Computed values

hydrogen adatom on iridium (111) by r2SCAN+rVV10 -> shortest adatom–Ir bond length at the global-minimum site 1.59 angstrom, elevation above the unadsorbed surface's outermost atom at the energetically lowest site 1.67 angstrom, Bader charge in the ground-state adsorption site -0.06 e, absolute Hirshfeld spin moment of the adatom at its most stable site 0.00 μ_B